{"formula": "near-interface Hf_Ga in an a-HfO₂/a-InGaZnO₄ stack", "case": "1.1 Å into the amorphous InGaZnO4 from interface 1, at a site bonded to 5 O, Fermi level at the VBM of amorphous InGaZnO4, against hcp Hf and α-Ga", "xc": "HISS", "remark": "one site in one model; a hybrid's energy for a metal is a doubtful reference; not checked against measurements", "ΔH_f (q = +1) [eV]": -8.02}
{"formula": "O interstitial near the amorphous HfO₂/monolayer MoS₂ interface", "case": "0.2 Å into the monolayer MoS2 from interface 2, bonded to 1 Hf + 1 S at charge 0, bonded to 1 H + 2 Hf at charge -2", "xc": "HSE06+D3(BJ)", "remark": "one site in one model; shallow levels aren't counted; the defect moves or rebonds away from this site; its depth differs with its charge", "q_stable at E_F = E_V(monolayer MoS₂) [e]": 0.00, "stable defect charge at E_C − E_F = 0 in 1L MoS₂ [e]": -2}
{"formula": "monoclinic HfO₂(001) after fluorination, with 7.6 F atoms/nm² in bridge sites", "case": "F atom (in F3Si; bonded to Si, and to Hf of the surface) of reacted SiF4 (split into F3Si (on Hf and O) and F (on Hf)), surface coverage 0.95 nm⁻²", "xc": "r2SCAN on r2SCAN+rVV10 geometries", "remark": "one of several forms of this termination; the surface is metastable, as it has a lower form; other products may be lower", "F Bader charge (ground state) [e]": -0.83, "q_Bader(F) with the core hole (hole charge included) [e]": -0.03, "Bader electron gain ΔN of the adsorbate in response to core ionization (overestimates the transferred charge)": 0.14}
{"formula": "bare TiC(100)", "case": "ordered monolayer of the phosphonic acid C6H7O3P (R-PO(OH)2 → RPO3H* + ½ H2, R = phenyl)", "xc": "r2SCAN+rVV10 on rev-vdW-DF2 geometries", "remark": "not checked against measurements; a small difference, which magnifies errors", "energy change per molecule added on taking the packing density from 3.06 to 3.57 per nm² (negative if energy is released) [eV]": -3.0, "energy change per molecule added on taking the packing density from 3.57 to 4.29 per nm² (negative if energy is released) [eV]": -2.0}
{"formula": "fivefold site of ScF₃(100)", "case": "ligand transfer F* + BCl3 → Cl* + BFCl2, which hands Cl to a top Sc atom (originally bonded to 5 F; already with 1 Cl in place of as many F), simulation cell with a 1.62 nm² cross-section parallel to the surface", "xc": "HSE06-D3(BJ)//r2SCAN+rVV10", "remark": "not checked against measurements; other bonds change too", "E(adsorbed products) − E(separated reactants) [eV]": -0.50}
{"formula": "gas-phase dissociative ionization e⁻ + CrO2(OH)(OtBu) → CrO2(OtBu)⁺ + OH + 2 e⁻", "xc": "B2GP-PLYP-D3(BJ)//ωB97X-D3(BJ)", "remark": "not checked against measurements", "thermodynamic threshold energy at 0 K [eV]": 12.53}
{"formula": "the reaction Ru(hfac)2(CO)2* → Ru(CF3C(O)CC(CF3)O)(hfac)(CO)2* + H* on Ru(0001) precovered with 12.6 Si per nm²", "case": "1.59 nm² cell, hfac: hexafluoroacetylacetonate", "xc": "optB88-vdW//rev-vdW-DF2", "remark": "the same calculation in rev-vdW-DF2 missed its lab check on clean surfaces' barriers; the layer has a lower arrangement that the search missed; the layer rearranges into a lower form than its reference; the search may have missed a lower arrangement of the layer", "apparent activation energy relative to the gas-phase reactant [eV]": -0.69}
{"formula": "amorphous phase of In-Ga-Zn-O with 1:3:2 cation stoichiometry", "case": "O atom (neighbours Zn at 1.84 Å (which has 3 O), Ga at 1.94 Å (5 O), In at 2.19 Å (6 O); 2.63 Å from the defect) at interstitial H (charge -1; as H on metal; nearest metals Zn at 1.8 Å, In at 2.0 Å, Zn at 2.0 Å, Ga at 3.1 Å and Zn at 3.6 Å)", "xc": "DFT (r2SCAN)", "remark": "not checked against measurements; a learned potential made the glass; usually not the lowest form at this charge; includes a lasting rearrangement of the glass; without the cell's charged background, about 0.2 eV higher per unit of positive charge; with the core hole its sign may differ", "initial-state O 1s core-level binding energy shift relative to the O average in the defect-free film [eV]": -0.77, "initial-state O 1s core-level binding energy shift relative to the same atom in the defect-free structure [eV]": -0.53}
{"formula": "SrTiO₃ in non-crystalline form", "case": "reaction Sr-O + HF → Sr-F + H-O of one molecule with one Sr-O bond, at one 2.66 Å bond chosen for a low-lying TS, where the attacked Sr has 7 O neighbors and the leaving O has 1 Ti and 3 Sr, at 81°, 107° and 136° to the bond", "xc": "PBE0-D3(BJ) on r2SCAN+rVV10 geometries", "remark": "a learned potential made the glass", "computed E_g(Γ) before the molecule arrives [eV]": 5.25}
{"formula": "α-cristobalite SiO₂(101) surface with 4.9 single silanol groups/nm²", "case": "reaction O-BF2* + H2O → O-BF(OH)* + HF (co-reactant's ligand exchange; following O-H* + BF3 → O-BF2* + HF; the grafted B is bonded to one O of the surface), calculated in a cell of 1.63 square nanometers", "xc": "HSE06-D3(BJ)//r2SCAN+rVV10", "position of the reacted slab's lowest empty electronic state relative to E_vac after release of any product gas [eV]": -1.19}
{"formula": "Pt(111) (clean surface)", "case": "surface Pt atom (bonded to 9 Pt, and to O of the adsorbate; 0.1 Å above the adsorbate-free surface's top heavy atom; one of 3 alike) beside reacted N2O (split into N2 (on Pt) and O (on Pt)), surface coverage 0.94 nm⁻²", "xc": "r2SCAN ΔSCF on r2SCAN+rVV10 geometries", "remark": "other products may be lower", "Pt 4f7/2 core-level binding energy (CLBE, Fermi-level reference, aligned to one measured peak) [eV]": 71.19, "Pt 4f7/2 BE shift from the substrate signal [eV]": 0.13, "Pt 4f7/2 CLS in the initial-state approximation, relative to the substrate peak [eV]": 0.07, "final-state component of the Pt 4f7/2 CLS (referenced to the substrate line) [eV]": 0.06}
{"formula": "bare TiN(100)", "case": "C atom (in C4H10O3P; bonded to 3 H and C) of reacted BuPO3H2 (split into C4H10O3P (on Ti) and H (on Ti)), coverage 0.56 per nm²", "xc": "r2SCAN ΔSCF on r2SCAN+rVV10 geometries", "remark": "its lab check passed, but had no case like this; other products may be lower; the hole is probably overscreened in this small cell; a charge-transfer final state, so the main line may lie higher", "C 1s core-level binding energy (CLBE, Fermi-level reference, aligned to one measured peak) [eV]": 286.37}
{"formula": "the reaction HCOOH* → HCO* + OH* on Rh(211) precovered with 2.8 CH2CHCH2 per nm²", "case": "1.07 nm² cell", "xc": "optB88-vdW//rev-vdW-DF2", "remark": "the same calculation in rev-vdW-DF2 missed its lab check on clean surfaces' barriers; an adsorbed state may be short-lived; the layer rearranges into a higher form than its reference, and a lower one may exist", "reverse activation energy relative to the separately adsorbed products [eV]": 0.89}
{"formula": "N₂OSi₂", "sg": "Cmc2₁", "case": "scandium dopant on a silicon site, charge +1, spin 1, about C1 symmetry, nucleus: Si with 1 O at 1.61 Å and 3 N at 1.70 to 1.73 Å, 3.36 Å from the atom with the most spin", "xc": "PBEsol on HSE06 geometries", "remark": "the isotropic part lacks core polarization", "A_iso(²⁹Si) [MHz]": 8.53, "²⁹Si anisotropic hyperfine parameter b (with A∥ = a + 2b) [MHz]": 0.11}
{"formula": "gaseous SeCl(NiPr2)", "case": "name: chloro(diisopropylamido)selenium", "xc": "binary-encounter-Bethe (BEB) theory on G0W0 levels//ωB97X-D3(BJ)", "remark": "not checked against measurements", "⟨σ_ion v⟩ for Maxwellian electrons at kT_e = 2 eV [m³/s]": 8.4e-16, "⟨σ_ion v⟩ for Maxwellian electrons at kT_e = 3 eV [m³/s]": 6.3e-15, "⟨σ_ion v⟩ for Maxwellian electrons at kT_e = 5 eV [m³/s]": 3.9e-14, "⟨σ_ion v⟩ for Maxwellian electrons at kT_e = 10 eV [m³/s]": 2e-13}
{"formula": "amorphous In-Zn oxide (In:Zn = 1:1)", "case": "Zn atom (bonded to 4 O; 3.43 Å from the defect) at interstitial H (charge -1; as H on metal; nearest metals Zn at 1.7 Å, In at 1.9 Å, Zn at 2.9 Å, Zn at 3.3 Å and Zn at 3.4 Å)", "xc": "DFT (r2SCAN)", "remark": "such values missed their lab check; a learned potential made the glass; usually not the lowest form at this charge; includes a lasting rearrangement of the glass", "C_Q (e²qQ/h) of ⁶⁷Zn [MHz]": -26.8, "electric field gradient asymmetry parameter": 0.47}